Ti3InN in Cmmm, neutral N interstitial, 30-atom cell
functional: r2SCAN+SOC
density of states within about 0.4 eV of the Fermi energy: 0.628 states/eV per atom